DFT results

1. L10 MnAl, Cd-on-Al substitution, on 1 of 16 sublattice sites: PBEsol (remark: doubtful: it relaxed to a cell whose proportions differ from the given one's by over 8%) substitutional energy 1.67 eV
2. stannite Cu2CdSiTe4, Cl-on-Te substitution, on 1 of 16 sublattice sites: r2SCAN lattice constant a 6.125 Å, c-axis length 11.94 Å, doped-site bond distance d_avg, averaged over the 4 nearest neighbours 2.684 Å, relative change in volume per atom -0.041 %
3. Mo5WGe6Si6 (Amm2): PET-OMAD-S (machine-learned potential) bulk modulus K 189 GPa
4. tetragonal Tl2HgGeTe4 (I-42m), (100) slab, thickness t = 12.5 Å: HSE06 ⟨dNN⟩ 2.850 Å, film thickness t from the outermost nuclear positions 11.40 Å, minimum nearest-neighbour distance 2.592 Å
5. tetragonal Zr2Co2Cu (P4/mbm): optB88-vdW DOS near EF (about ±0.2 eV) 0.980 states/eV per atom
6. tetragonal Pd5Ag4 (I4/mmm), (100) slab, thickness t = 12.6 Å: PBEsol WF 4.69 eV
7. monoclinic Pt8GaCu7 (C2/m), intermediate pair: r2SCAN DOS near EF (about ±0.4 eV) 0.445 states/eV per atom
8. LaRh2Si2N (I4/mmm), P substituting for N, 1 in 5: HSE12 DOS near EF (about ±0.4 eV) 0.245 states/eV per atom
9. tetragonal MnAuZn2 (I-4m2): r2SCAN lattice constant a 4.053 Å, c-axis length 7.326 Å, ρ 10.56 g/cm3, ⟨dNN⟩ 2.731 Å, minimum nearest-neighbour distance 2.731 Å
10. Ti3Nb2 (I4/mmm): PBEsol DOS near EF (about ±0.2 eV) 1.651 states/eV per atom, arithmetic mean of the Voigt and Reuss shear moduli 24.84 GPa, isotropic Young's modulus in the Voigt–Reuss–Hill (VRH) scheme 70.27 GPa, stiffness matrix element C11 175.9 GPa, stiffness matrix element C12 120.4 GPa, stiffness matrix element C13 112.5 GPa; vs expt.: Ti0.6Nb0.4 (alloy, Im-3m): Young's modulus = 80 GPa
11. tetragonal SrCoRuGe2 (I-4m2), Pt-on-Co substitution, on 1 of 5 sublattice sites: r2SCAN+rVV10 substitutional energy -1.56 eV
12. trigonal W3MoSeTe7 (P3m1), neutral vacancy on the W sublattice (site 2 of 3), 36-atom cell, μi = μi(pure element): PBEsol (remark: doubtful: it includes the strain energy of another functional's geometry) formation enthalpy 2.55 eV
13. monoclinic Sc4InAl2N7 (Cm): HSE06 computed largest eigenvalue gap in the neighborhood of the Fermi level 2.063 eV, computed energy of the lowest unoccupied state relative to the highest occupied state 2.063 eV
14. trigonal SrAgCu2Sb2 (P-3m1), K-on-Sr substitution, on 1 of 4 sublattice sites: r2SCAN+D3(BJ)+SOC (remark: doubtful: it includes the strain energy of another functional's geometry) substitutional energy 1.54 eV
15. TiAgF6 (P-1): HSE06 computed energy of the lowest unoccupied state relative to the highest occupied state 2.539 eV, max. atomic spin moment ms 0.702 μB
16. Hf4O, thin (010)-oriented layer, thickness t ≈ 14 Å: PBEsol WF 3.49 eV